Calculated properties

At the Boltzmann equation in the hybrid HSE06 level, Cd2Sn2Sb3P in C2 shows a proportion of lattice thermal conductivity due to interband phonon tunnelling at room temperature (Boltzmann transport, HSE06) of 1.09 % and a phonon ⟨Γ/ω⟩ at room temperature (HSE06, BTE) of 1.35 %.
According to Boltzmann equation in the hybrid HSE06, Mg2NiTa2O8 in C2/c has a proportion of lattice thermal conductivity due to interband phonon tunnelling at room temperature (Boltzmann transport, HSE06) of 11.00 % and a mean relative phonon linewidth at room temperature (HSE06) of 1.8 %.